DFT results

CdHfN₂ (space group I4₁/amd, #141) by PBEsol => electron band mass 0.21 mₑ